Formula & Symmetry & Case & Functional & Remark & Highest phonon wavenumber at q = 0 (without LO–TO splitting) [cm^-1] \\
\hline
TiSi$_2$C$_3$ & P3m1, #156 & pressure: 5 GPa & GGA-PBEsol & without LO-TO splitting & 844 \\
δ-AuSn & P63/mmc & - & SG4 & without LO-TO splitting & 166 \\